Calculated properties

## RaMgPH in P3m1, +1% biaxial strain parallel to (0001), zero out-of-plane strain
r2SCAN+D3(BJ) results
energy relative to the unstrained cell: 1.890 meV/atom
mean in-plane stress, positive in tension: 1.325 GPa

## AlVO4 in F-43m, +1% biaxial strain in the (001) plane
MS2 results
energy relative to the unstrained cell: 0.895 meV/atom
mean in-plane stress, positive in tension: 0.718 GPa

## Mg3TaN3 in Cmcm, +1% (100) biaxial strain
MACE-MPA-0 (machine-learned potential) results
energy relative to the unstrained cell: 0.830 meV/atom
mean in-plane stress, positive in tension: 1.003 GPa

## Cd2Zn4S3Se3 in P3m1, +1% (10-10) biaxial strain
LDA results
energy relative to the unstrained cell: 1.443 meV/atom
mean in-plane stress, positive in tension: 1.169 GPa

## laitakarite (Bi4Se3) in R-3m, uniaxial strain ε = -3% along [1-100]
SCAN+rVV10 results
energy relative to the unstrained cell: 3.705 meV/atom
uniaxial stress, positive in tension: -1.205 GPa

## Heusler TaCo2Al, uniaxial [110] strain of -2.25%, laterally clamped
SevenNet-0 (machine-learned potential) results
energy relative to the unstrained cell: 4.706 meV/atom
uniaxial stress, positive in tension: -5.418 GPa

## La2Zn2AsSbO2 in P4mm, +2.4% biaxial strain parallel to (001), zero out-of-plane strain
r2SCAN results
energy relative to the unstrained cell: 13.23 meV/atom
mean in-plane stress, positive in tension: 4.142 GPa

## Al3NPAs in Imm2, -3% biaxial strain in the (001) plane
revTPSS results
energy relative to the unstrained cell: 14.19 meV/atom
mean in-plane stress, positive in tension: -4.368 GPa

## AlBN2 in P3m1, strained +4.5% in shear between [11-20] and [1-100]
CHGNet 0.3.0 (machine-learned potential) results
energy relative to the unstrained cell: -14.82 meV/atom
shear stress: -6.680 GPa

## ZB InP, strained +3.6% in shear between [001] and [110]
GFN1-xTB (tight binding) results
energy relative to the unstrained cell: 3.622 meV/atom
shear stress: 1.213 GPa

## trigonal Se in P3121, strained +3.38% in shear between [0001] and [1-100]
rev-vdW-DF2 results
energy relative to the unstrained cell: 2.656 meV/atom
shear stress: 0.982 GPa

## wurtzite AlAs in P63mc, -1.2% uniaxial strain along [0001]
PBEsol results
energy relative to the unstrained cell: 1.394 meV/atom
uniaxial stress, positive in tension: -1.601 GPa

## YAl3O6 in R3, uniaxial strain ε = +0.75% along [0001]
WC results
energy relative to the unstrained cell: 0.458 meV/atom
uniaxial stress, positive in tension: 2.012 GPa

## alpha-GeTe in R3m, strained +0.75% in shear between [0001] and [1-100]
r2SCAN results
energy relative to the unstrained cell: 0.130 meV/atom
shear stress: 0.187 GPa

## half-Heusler ZrRhSb, +1% (110) biaxial strain
PBEsol results
energy relative to the unstrained cell: 2.990 meV/atom
mean in-plane stress, positive in tension: 2.466 GPa

## Mg2C in Fm-3m, +3% biaxial strain in the (001) plane
BLYP results
energy relative to the unstrained cell: 19.18 meV/atom
mean in-plane stress, positive in tension: 6.989 GPa

## hcp Ru in P63/mmc, uniaxial strain ε = -1.5% along [11-20]
PET-OMAD-S (machine-learned potential) results
energy relative to the unstrained cell: 4.839 meV/atom
uniaxial stress, positive in tension: -7.913 GPa

## CsInBr2 in R-3m, +0.75% (0001) biaxial strain
rev-vdW-DF2 results
energy relative to the unstrained cell: 0.214 meV/atom
mean in-plane stress, positive in tension: 0.092 GPa

## In4Al2NSbAs4 in Pm, uniaxial [100] strain of +1.5%, laterally clamped
LDA results
energy relative to the unstrained cell: 1.901 meV/atom
uniaxial stress, positive in tension: 1.660 GPa

## tetragonal SiS2 in I-42d, +1.6% biaxial strain parallel to (001), zero out-of-plane strain
r2SCAN results
energy relative to the unstrained cell: 1.734 meV/atom
mean in-plane stress, positive in tension: 0.860 GPa

## TiVGe in I4/mmm, uniaxial strain ε = -0.5% along [100]
MACE-MPA-0 (machine-learned potential) results
energy relative to the unstrained cell: 0.136 meV/atom
uniaxial stress, positive in tension: -0.584 GPa

## ordered BaS0.2Se0.8 in Immm, uniaxial strain ε = +2.4% along [010]
PET-OMat-S (machine-learned potential) results
energy relative to the unstrained cell: 4.467 meV/atom
uniaxial stress, positive in tension: 1.556 GPa

## CdZn2Te3 in Cc, -0.75% biaxial strain in the (001) plane
bond-order (force field) results
energy relative to the unstrained cell: 0.982 meV/atom
mean in-plane stress, positive in tension: -0.726 GPa

## Cd2HgZnSe3S in Pmm2, +2.4% biaxial strain parallel to (001), zero out-of-plane strain
r2SCAN results
energy relative to the unstrained cell: 10.54 meV/atom
mean in-plane stress, positive in tension: 2.527 GPa